- CuAl3Te5 in P1, (001) surface: r2SCAN surface energy 0.34 J/m2
- HfTiMnNiSi2 in P21/m, (20-1) surface: r²SCAN+rVV10 surface energy 2.84 J/m2
- BaMnO2(101) surface in I-42d: r2SCAN (remark: perhaps lowered by a distortion) surface energy 0.68 J/m2
- Mg2ZnP2(11-20) surface in P3m1: r2SCAN surface energy 0.88 J/m2
- Th14Hf7TiO44(50-1) surface in P1: r2SCAN surface energy 1.41 J/m2
- LuMnCoSi2(001) surface in P4/nmm: r2SCAN surface energy 1.96 J/m2
- CaFe2Ge2(201) surface in C2/m: r2SCAN surface energy 1.13 J/m2
- BNO4(101) surface in P2_1/c: r²SCAN+rVV10 (remark: perhaps lowered by a distortion) surface energy 0.89 J/m2